First-principles data

According to HSE06 on r2SCAN+rVV10 geometries, Ce:ZrO₂ in the antipolar Pbca phase, 12.5 cation% Ce (0% biaxial strain relative to the polar phase's (111) plane, lowest-energy orientation for this phase, one Zr₂₈Ce₄O₆₄ SQS cell) (remark: not checked against measurements) has a highest filled level relative to the polar Pca21 film's (aligned at the anions) of -0.11 eV and a lowest empty level relative to the polar Pca21 film's (aligned at the anions) of -0.01 eV.
According to HSE06 on r2SCAN+rVV10 geometries, polar orthorhombic HfO₂ (space group 29) with cation-site Sc at 6.25% and compensating O vacancies on 1.56% of the O sublattice (-3% biaxial strain relative to the polar phase's (111) plane, lowest-energy orientation for this phase, one Hf₃₀Sc₂O₆₃ SQS cell) (remark: not checked against measurements) has a highest filled level relative to the polar Pca21 film's (aligned at the anions) of -0.01 eV and a lowest empty level relative to the polar Pca21 film's (aligned at the anions) of 0.00 eV.
At the HSE06 on r2SCAN+rVV10 geometries level, Sn-substituted Pca2₁ Hf₀.₅Zr₀.₅O₂, 6.25% of cation sites (+2% biaxial strain relative to the polar phase's (001) plane, lowest-energy orientation for this phase, one Hf₁₅Zr₁₅Sn₂O₆₄ SQS cell) (remark: not checked against measurements) shows a highest filled level relative to the polar Pca21 film's (aligned at the anions) of -0.02 eV and a lowest empty level relative to the polar Pca21 film's (aligned at the anions) of 0.03 eV.
At the HSE06 on r2SCAN+rVV10 geometries level, yttrium and tantalum co-doped HfO₂, monoclinic P21/c polymorph, 6.25% and 6.25% of cation sites respectively (-2% biaxial strain relative to the polar phase's (001) plane, lowest-energy orientation for this phase, one Hf₂₈Y₂Ta₂O₆₄ SQS cell) (remark: not checked against measurements) shows a highest filled level relative to the polar Pca21 film's (aligned at the anions) of -0.08 eV and a lowest empty level relative to the polar Pca21 film's (aligned at the anions) of -0.13 eV.
According to HSE06 on r2SCAN+rVV10 geometries, antipolar orthorhombic (Pbca) ZrO2 with Sn on 6.25% of the cation sites (clamped to the polar phase's (111) plane at +2% biaxial strain, in its own lowest orientation, one quasi-random Zr30Sn2O64 cell) (remark: not checked against measurements) has a highest filled level relative to the polar Pca21 film's (aligned at the anions) of -0.04 eV and a lowest empty level relative to the polar Pca21 film's (aligned at the anions) of -0.33 eV.
At the HSE06 on r2SCAN+rVV10 geometries level, monoclinic P21/c HfO₂ (in-plane lattice fixed to the polar phase's (101) plane at +3% biaxial strain, most stable orientation of this phase) (remark: not checked against measurements) shows a highest filled level relative to the polar Pca21 film's (aligned at the anions) of -0.23 eV and a lowest empty level relative to the polar Pca21 film's (aligned at the anions) of -0.15 eV.